Calculated properties

compound, space group, case, method, remark, result
C3H9ClSi, P21/m, -, HSE06+D3, -, me* 0.55 m₀
Sc2CuAl3, P3m1, -, r2SCAN+D3(BJ)-ATM, -, average volume per atom 17 Å^3/atom
LuZn2SbO6, R3, -, DFT-PBEsol, -, total (electronic + ionic) dielectric constant 19
SrHOCl, P63mc, "+2.25% biaxial strain in the (11-20) plane, other dimensions held", MS-PBEl, -, calculated band gap 5.6 eV
C16H14IN3S2, P1, at p = 3 GPa, r2SCAN+D3(BJ)-ATM, -, hole eff. mass (directional harmonic avg.) 7.087 m₀
B4P3As, I-42m, uniaxial strain ε = -1% along [001], DFT-HSE06, -, calculated band gap 1.7 eV
Nb2S3Te, -, "sheet, +1.6% uniaxial strain along a shortest lattice vector, other dimensions held", DFT-HSE06, doubtful, vacuum work function 6.0 eV
ScAl2, P6/mmm, -, revTPSS, -, DOS near EF (about ±0.2 eV) 0.383 states/eV per atom; average vF 5.486 10⁵ m/s